With HSE06 hybrid DFT, we obtain for Ni2CuSn [Fm-3m] (-1% biaxial strain in the (111) plane) a DOS near EF (about ±0.2 eV) of 0.363 states/eV per atom, a mean Fermi velocity ⟨vF⟩ of 9.176 10⁵ m/s, a strain energy per atom of 2.615 meV atom⁻¹ and a mean in-plane stress σ∥ (positive = tensile) of -3.295 GPa. With DFT-LDA, we obtain for intermetallic Pt2CuZn [Cmmm] (remark: doubtful: it includes the strain energy of another functional's geometry) a relative energy vs. the I4/mmm polymorph of 2.46 meV atom⁻¹. Calculations on Zr2Pt2S3Se5 [Pm] with r2SCAN+rVV10 yield an average nearest-neighbor distance at the 6-coordinate Zr site of 2.648 angstrom. Calculations on the rubidium osmium sulfide Rb3OsS4 [I4/mmm] with MACE-MPA-0 (machine-learned potential) (remark: doubtful: it relaxed to a cell whose proportions differ from the given one's by over 8%) yield a B0 of 17 GPa. Calculations on the scandium tungsten oxide ScWO4 [Cmmm] with HSE06 hybrid DFT yield a lowest optical phonon frequency at Γ (imaginary shown as negative) of 118.6 1/cm. Calculations on intermetallic Rh6MnCuGa8 [I4/mmm] with DFT (PBEsol) yield a formation energy per atom of -0.53 eV atom⁻¹. With PET-OMat-S (machine-learned potential), we obtain for SnSb2Se2Te2 [I-4m2] (remark: without LO-TO splitting) an ω_max(Γ) of 145 1/cm. When Cu (Fm-3m) is measured, the C44 is 75.5 GPa (fcc, single crystal, 298 K, adiabatic), the Poisson's ratio is 0.34 (fcc, 298 K), the longitudinal speed of sound is 4560 m/s, the transverse speed of sound is 2.3 km/s (rolled) and the Debye temperature is 343 K (fcc). With r2SCAN meta-GGA, we obtain for fcc Cu an elastic stiffness c44 of 90.00 GPa, a Poisson's ratio (Hill) of 0.342, a longitudinal acoustic velocity (polycrystalline average) of 5.080 km s⁻¹, a vt (polycrystal) of 2.488 km s⁻¹ and an elastic-constant Debye temperature TD of 368.8 K.